| Formula | Symmetry | Theory | Result |
|---|---|---|---|
| Mg5 Zn3 | C2/m | DFT-r2SCAN | nearest-neighbour Mg–Mg distance 2.67 Å; nearest-neighbour Zn–Zn distance 2.68 Å; distance between the nearest magnesium and zinc atoms 2.80 Å |
| Ge2 N1 Sr6 | P2_1/c | DFT-r2SCAN | distance between the nearest strontium and nitrogen atoms 2.55 Å; distance between the nearest strontium and germanium atoms 3.17 Å |
| LaMg9Zn2 | I41/amd | DFT-r2SCAN | distance between the nearest magnesium and zinc atoms 2.85 Å; distance between the nearest lanthanum and magnesium atoms 3.64 Å |
| Mg1 N1 O1 Sc1 | P4/mmm | DFT-r2SCAN | distance between the nearest magnesium and nitrogen atoms 2.18 Å; distance between the nearest scandium and oxygen atoms 2.18 Å |